crystal  space group  system  method  remark  result
Ni2Fe2Mn3  Imm2  under 5 GPa  DFT-PBEsol  doubtful  lattice constant a 2.429 Å; lattice constant b 3.464 Å; lattice constant c 17.12 Å; density 9.080 g/cm³; mean distance to the nearest neighbour 2.408 Å; shortest distance from Ni to its first shell of neighbours 2.398 Å
Mo3W2Nb4  P-3m1  -  DFT (r2SCAN)  -  lattice constant a 4.543 Å; lattice constant c 8.389 Å; density 11.38 g/cm³; mean distance to the nearest neighbour 2.742 Å; shortest distance from W to its first shell of neighbours 2.704 Å; longest distance from W to its first shell of neighbours 2.835 Å
Pb2FeC6P6  P-3  -  rVV10  -  lattice constant a 7.780 Å; lattice constant c 6.611 Å; density 3.490 g/cm³; mean distance to the nearest neighbour 1.817 Å
Ag6NiMn  I4/mmm  under 12 GPa  DFT-PBEsol  -  lattice constant a 5.475 Å; lattice constant c 7.723 Å; density 10.91 g/cm³; mean distance to the nearest neighbour 2.734 Å; mean distance from the Ag site to its 12 nearest neighbours 2.735 Å